Crystal	Symmetry	Theory	Result
BiPS4	P-1	HSE06 hybrid DFT	theoretical smallest direct gap 2.89 eV
SrCuScSe3	Cmcm	HSE06 hybrid DFT	theoretical smallest direct gap 1.84 eV; D_calc 5.26 g/cc; signed distance to the hull of all other phases (positive above) -33 meV per atom
AgGaSnSe4	I-4	HSE06 hybrid DFT	theoretical smallest direct gap 1.85 eV
PbMgGe2O6	C2/c	HSE06 hybrid DFT	theoretical smallest direct gap 4.61 eV